According to PBEsol+U, of the electrons alone, at long wavelengths, beta-manganese dioxide in P4$_{2}$/mnm, no. 136 has an optical refractive index of 3.393 and an optical anisotropy Δn of 0.060. In the lab, MnO2 (P42/mnm) shows a refractive index of 2.4 (pyrolusite, at 589 nm).
At the r2SCAN, of the electrons alone level, GeK$_{2}$Sc$_{2}$Se$_{5}$ in R3m, no. 160 shows an optical refractive index of 2.661 and an optical anisotropy Δn of 0.549.
At the PBE+U, of the electrons alone, at long wavelengths level, Ni$_{7}$O$_{8}$ in Fm-3m, no. 225 shows an optical refractive index of 2.403 and an optical anisotropy Δn of 0.000.
According to r2SCAN, of the electrons alone, Be$_{2}$F$_{2}$O$_{4}$S in C2, no. 5 has an optical refractive index of 1.497 and an optical anisotropy Δn of 0.027.